Calculated properties

With GGA-PBEsol, we obtain for monoclinic Ge1 Pd1 Pt1 Si1 [Cm, no. 8] a volume per atom of 15 Å^3/atom.
Calculations on trigonal Ag1 Cl2 K1 [P-3m1, no. 164] with GGA-PBEsol yield a heat of formation of -1.2 eV per atom.
Calculations on trigonal Al3 As2 Sb1 [P3m1, no. 156] (under biaxial strain of +1.5% in the (10-10) plane, other dimensions fixed) with r²SCAN (remark: without LO-TO splitting) yield a highest Γ-point phonon frequency of 360 cm⁻¹.
Calculations on trigonal Br1 Pb2 Sb1 [P3m1, no. 156] with PET-OMat-S (machine-learned potential) yield a volume per atom of 40 Å^3/atom.